Computed values

α-cristobalite SiO2(101) surface with 4.9 single silanol groups per nm², band of the antisymmetric Si-O stretch of O bonded to two Si (one mode per cell) at the reacting site after the step O-H* + SiMe2(NMe2)2 → O-SiMe2(NMe2)* + HNMe2, cell covering 1.6 square nanometres by rev-vdW-DF2 (remark: such values missed their lab check in r2SCAN+rVV10; the product may have lower forms) → harmonic wavenumber 1068 1/cm
β-Si3N4(0001) surface terminated with 6.0 NH2 and 6.0 NH per nm², band of the rock of CH3 bonded to C (mixed with the rock of CH3 bonded to N; C-C stretch of CH3 bonded to C; the highest in wavenumber of 3 such; 2 modes per cell) at the reacting site after the step N-H* + Hf(NEtMe)4 → N-Hf(NEtMe)3* + HNEtMe, cell covering 1.5 square nanometres by GGA-PBEsol (remark: such values missed their lab check in r2SCAN+rVV10; the product may have lower forms) → harmonic band position averaged over modes with intensities as weights 1042 1/cm
Si(100)-(2×1), with one OH and one H on each dimer, and every OH on the same side of the row, band of the rock of CH3 bonded to Si (mixed with the antisymmetric Si-C stretch of CH3 bonded to Si; the 2nd highest in wavenumber of 3 such; 2 modes per cell) at the reacting site after the step O-H* + SiMe3(NMe2) → O-SiMe3* + HNMe2, 1.2 nm² cell by r2SCAN+rVV10 (remark: the product may have lower forms) → harmonic band position averaged over modes with intensities as weights 755 1/cm, ω_harm (D in place of H) 621 1/cm
hydroxylated monoclinic HfO2(-111) slab carrying 2.3 bridging and 2.3 terminal OH groups per square nanometer, band of the bend of OH bonded to two Hf (the 3rd highest in wavenumber of 3 such; one mode per cell) at the reacting site after the step O-H* + MoO2Cl2 → O-MoO2Cl* + HCl, cell covering 1.3 square nanometres by GGA-PBEsol (remark: such values missed their lab check in r2SCAN+rVV10; the product may have lower forms) → harmonic wavenumber 618 1/cm